With optB88-vdW//r²SCAN+rVV10, we obtain for the reaction [C2H3O2]* + MoCl5 → Cl* + [C2H3O2]MoCl4* at a full inhibitor layer of acetic acid (bound by AcOH + OH* → C2H3O2* + H2O; 5.7 per nm²) on native cobalt oxide, modelled as wurtzite CoO(0001) with 5.7 bridging OH/nm² (1.40 nm² supercell) (remark: not checked against measurements; from a constrained structure, not a true saddle; its electronic state is in doubt; the adsorbed precursor is ionized, so this holds only at about one per cell; this method nearly closes the oxide's gap) an activation barrier (from the adsorbed state) of 0.96 eV.

Calculations on the reaction Ge2H6(g) → Ge2H5* + H* (dissociative adsorption) at the two atoms of one dimer (bare Si and bare Si) on Si(001)-(2×1) with all other surface sites capped by H (2.36 nm² surface cell) with HSE06-D3(BJ)//r²SCAN+rVV10 (remark: r2SCAN+rVV10 missed its lab check on barriers) yield an activation barrier (from the adsorbed state) of 0.23 eV, a transition-state energy (relative to the separated reactants) of -0.44 eV, a reverse barrier of 2.40 eV and an overall barrier (largest rise from any state to a later one) of 0.23 eV.

Calculations on the reaction NH2* + OctPO3H2 → C8H18O3P* + NH3 (OctPO3H2 = octylphosphonic acid) on amorphous Si₃N₄, surface groups: 4.3 NH₂/nm² + 4.3 NH/nm² (2.33 nm² supercell) with optB88-vdW//r²SCAN+rVV10 (remark: r2SCAN+rVV10 missed its lab check on barriers; its edge-sharing tetrahedra may be unusually reactive; one patch of a glass that a learned potential made; the slab has a lower form) yield an activation barrier (from the adsorbed state) of 0.59 eV and a transition-state energy (relative to the separated reactants) of -1.43 eV.

With RPBE//r²SCAN+rVV10, we obtain for the reaction O-Hf(C5H5)(NMe2)2* + NH3 → O-Hf(C5H5)(NH2)(NMe2)* + HNMe2 (co-reactant's ligand exchange; following O-H* + HfCp(NMe2)3 → O-Hf(C5H5)(NMe2)2* + HNMe2; the grafted Hf is bonded to one O of the surface) on α-cristobalite SiO2(101) with 4.9 single silanols per nm² (1.63 nm² cell) (remark: r2SCAN+rVV10 missed its lab check on barriers; a higher saddle may lie on the way; a lower path may exist) an activation barrier (from the adsorbed state) of 1.61 eV and a transition-state energy (relative to the separated reactants) of 1.29 eV.

With rev-vdW-DF2//r²SCAN+rVV10, we obtain for the reaction O-H* + AlMe2(OiPr) → O-AlMe(OiPr)* + CH4 (AlMe2(OiPr) = isopropoxodimethylaluminium) on Cu₂O(100) with 5.6 bridging OH per 100 Å² (model for the native oxide on copper) (1.43 nm² supercell) (remark: r2SCAN+rVV10 missed its lab check on barriers; includes a rearrangement of the surface) an activation barrier (from the adsorbed state) of 0.62 eV.

Calculations on the reaction NH3(g) + CH3* → NH2* + CH4(g) (exchange with a surface group; the molecule's H atom bonds to the surface group's C atom, and the rest of the molecule stays on the surface) at a surface Ga atom on otherwise adsorbate-free Al₀.₅Ga₀.₅N(101̄0) surface (with an H-terminated N neighbour, 1.27 nm² supercell) with HSE06-D3(BJ)//r²SCAN+rVV10 (remark: not checked against measurements; a higher saddle may lie on the way; one random arrangement of the alloy; the barrier may be largely the molecule's release from another site; the saddle covers only a later part of the step) yield an activation barrier (from the adsorbed state) of 1.49 eV, a transition-state energy (relative to the separated reactants) of -0.11 eV and a reverse barrier (from the adsorbed products) of 0.59 eV.

Calculations on the reaction O-H* + AlMe3 → O-AlMe2* + CH4 (first ligand exchange) on hydroxylated anatase TiO₂(001) surface with a terminal OH density of 4.7 nm⁻² (1.28 nm² surface cell) with HSE06-D3(BJ)//r²SCAN+rVV10 (remark: r2SCAN+rVV10 missed its lab check on barriers) yield an activation barrier (from the adsorbed state) of 0.42 eV and a transition-state energy (relative to the separated reactants) of -1.06 eV.

Calculations on the reaction O-H* + O-Hf(NMe2)3* → (O)2Hf(NMe2)2* + HNMe2 (later ligand exchange; following O-H* + Hf(NMe2)4 → O-Hf(NMe2)3* + HNMe2; the grafted Hf is bonded to one O and one OH of the surface) on amorphous HfO₂ with an areal OH density of 6.7 groups/nm² (1.19 nm² surface cell) with RPBE//r²SCAN+rVV10 (remark: r2SCAN+rVV10 missed its lab check on barriers; one patch of a glass that a learned potential made) yield an activation barrier of 0.04 eV, a reverse barrier (from the adsorbed products) of 0.34 eV and an overall barrier (largest rise from any state to a later one, desorption included) of 0.04 eV.

Calculations on the reaction O-H* + Hf(MeCp)2Me2 → O-Hf(MeCp)2Me* + CH4 (Hf(MeCp)2Me2 = dimethylbis(methylcyclopentadienyl)hafnium) on a-Al₂O₃ slab with 7.2 surface OH per nm² (2.22 nm² supercell) with rev-vdW-DF2//r²SCAN+rVV10 (remark: r2SCAN+rVV10 missed its lab check on barriers; includes a surface proton's move; one patch of a glass that a learned potential made; the slab has a lower form) yield an activation barrier (from the adsorbed state) of 0.31 eV.

Calculations on the reaction SbH3(g) → SbH2* + H* (dissociative adsorption) at the two atoms of one dimer (bare Ge and bare Ge) on clean Si(001)-2×1 (2.36 nm² cell) with rev-vdW-DF2//r²SCAN+rVV10 (remark: r2SCAN+rVV10 missed its lab check on barriers; a barrierless path may exist) yield an activation barrier (from the adsorbed state) of 0.67 eV, a transition-state energy (relative to the separated reactants) of -0.10 eV and a reverse barrier of 1.65 eV.

With r²SCAN+rVV10, we obtain for the reaction H2 → H* + H* on clean Cu(100) (1.01 nm² supercell) (remark: this method missed its lab check on barriers) an activation barrier (from the adsorbed state) of 0.32 eV and a transition-state energy (relative to the separated reactants) of 0.23 eV.

Calculations on the reaction N2H4(g) → NH2* + NH2* (dissociative adsorption; NH2 goes to the Ga rest atom and NH2 to the Ga adatom) at an adatom and the nearest rest atom (bare Ga and bare Ga) on clean GaN(0001)-2×2 with Ga adatoms (1.05 nm² cell) with RPBE//r²SCAN+rVV10 (remark: r2SCAN+rVV10 missed its lab check on barriers) yield an activation barrier (from the adsorbed state) of 1.06 eV, a transition-state energy (relative to the separated reactants) of 0.15 eV and a reverse barrier of 3.14 eV.

Calculations on the ligand transfer O* + BBr3 → O-BBr2* + Br*, which hands Br to a top In atom (originally bonded to 5 O) on (111)-oriented bixbyite In₂O₃ with a clean surface (1.78 nm² surface cell) with rev-vdW-DF2//r²SCAN+rVV10 (remark: not checked against measurements; a higher saddle may lie on the way; the barrier may be largely the molecule's release from another site; the ligand ends on another atom; the saddle covers only a later part of the step) yield an activation barrier (from the adsorbed state) of 0.89 eV and a transition-state energy (relative to the separated reactants) of -1.57 eV.

With HSE06-D3(BJ)//r²SCAN+rVV10, we obtain for the reaction MoO2Cl* + H2 → MoHOCl(OH)* on AlN(0001) terminated by 75% Al-NH₂ and 25% Al-NH₃, following the surface step N-H(s) + MoO₂Cl₂ → N-MoO₂Cl(s) + HCl (1.00 nm² supercell) (remark: not checked against measurements; the polar slab has an unscreened field; the precursor's own reaction is doubtful; the reference surface relaxed to a lower form) an activation barrier (from the adsorbed state) of 1.62 eV, a transition-state energy (relative to the separated reactants) of 1.51 eV and a reaction energy (from the separated reactants to the adsorbed products) of 0.62 eV.

With RPBE//r²SCAN+rVV10, we obtain for the reaction Te (adatom) + Si (top layer) → Te (top layer) + Si (adatom) (an adatom's exchange into the top layer) on clean Si(001)-(2×1) (2.36 nm² surface cell) (remark: not checked against measurements; a structure isn't fully relaxed) an activation barrier of 1.99 eV and a reverse barrier of 1.22 eV.

Calculations on the reaction Si-O + NH3 → Si-NH2 + H-O of one molecule with one Si-O bond in glassy Al₂SiO₅ (one representative 1.61 Å Si–O bond in a 150° Si–O–Al linkage, with 4 O ligands on the attacked Si and 1 Si and 1 Al on the leaving O) with rev-vdW-DF2 on r²SCAN+rVV10 geometries (remark: barely checked against measurements; a learned potential made the glass; other bonds change too; probably about 0.2 eV too low, to judge by coupled cluster on molecules; the search is unsure in glasses with a metal; the highest of 2 saddles; includes the molecule's move from another atom, where it may react more easily; the attacked bond doesn't fully break; a higher saddle may lie on the way) yield an activation barrier (from the molecule's lowest state beside the bond) of 0.99 eV.

Calculations on the reaction MoF6 → MoF5* + F* on clean Pt(111) (1.07 nm² supercell) with optB88-vdW//r²SCAN+rVV10 (remark: r2SCAN+rVV10 missed its lab check on barriers; a higher saddle may lie on the way; a structure isn't fully relaxed; its electronic state is in doubt) yield an activation barrier (from the adsorbed state) of 1.04 eV.

With rev-vdW-DF2//r²SCAN+rVV10, we obtain for the etch step (*C)3SiF + HF(g) → (*C)2SiF2 + *CH (HF breaking the Si-C back bond) on 4H-SiC(0001):H (1 H per top Si) (0.98 nm² surface cell) (remark: r2SCAN+rVV10 missed its lab check on barriers; on the hexagonally stacked one of this polytype's two terraces) an activation barrier (from the adsorbed state) of 2.52 eV, a transition-state energy (relative to the separated reactants) of 2.29 eV and a reverse barrier of 1.41 eV.

With r²SCAN+rVV10, we obtain for the reaction O-H* + O-GaMe2* → (O)2GaMe* + CH4 (later ligand exchange; following O-H* + GaMe3 → O-GaMe2* + CH4; the grafted Ga is bonded to one O and one OH of the surface) on hydroxyl-covered β-Ga₂O₃(010) surface bearing 5.8 terminal and 5.8 bridging OH groups nm⁻² (1.37 nm² surface cell) (remark: this method missed its lab check on barriers) an activation barrier of 0.78 eV and a reverse barrier (from the adsorbed products) of 1.24 eV.

With r²SCAN+rVV10, we obtain for the etch step *AlCl2 + *Cl → AlCl3(g) (the Al is an adatom, and takes Cl from the terrace) on NiAl(110) with 6.5 Cl per square nanometre adsorbed on its terrace (0.92 nm² surface cell) (remark: not checked against measurements; another form of the site takes a further ligand with no barrier; no saddle was found) an activation barrier (from the start of the path) of 0.00 eV and an overall barrier (largest rise from any state to a later one, desorption included) of 1.80 eV.

With r²SCAN+rVV10, we obtain for the etch step (*Ge)2(*GeH)Ge(OH) + HF(g) + H2O(g) → (*Ge)2(*GeH)GeF + H2O(g) + H2O(g) (HF replacing OH, with H2O as the proton's relay) on Ge(100)-(2×1):H,OH in which every dimer carries one OH and one H and every OH sits on the same side of the row (at a site where one Ge atom starts bonded to O at 1.80, Ge at 2.44, Ge at 2.45, Ge at 2.51 Å, 1.28 nm² cell) (remark: this method missed its lab check on barriers) an activation barrier (from the adsorbed state) of 0.52 eV, a transition-state energy (relative to the separated reactants) of -0.94 eV, a reverse barrier (from the adsorbed products) of 0.29 eV and an overall barrier (largest rise from any state to a later one, desorption included) of 1.17 eV.

With r²SCAN+rVV10, we obtain for the reaction Ta(NtBu)(NMe2)3 → Ta(NtBu)(NMe2)2* + NMe2* (Ta(NtBu)(NMe2)3 = (tert-butylimido)tris(dimethylamido)tantalum) on clean Mo(110) (1.12 nm² supercell) (remark: this method missed its lab check on barriers) an activation barrier (from the adsorbed state) of 0.23 eV and a transition-state energy (relative to the separated reactants) of -3.88 eV.

With RPBE//r²SCAN+rVV10, we obtain for the reaction CoCp(CO)2 → C7H4CoO2* + H* (by C-H scission; CoCp(CO)2 = dicarbonyl(cyclopentadienyl)cobalt) on bare W(110) (1.13 nm² cell) (remark: r2SCAN+rVV10 missed its lab check on barriers; the adsorbed molecule has a nearly broken bond) an activation barrier (from the adsorbed state) of 0.76 eV.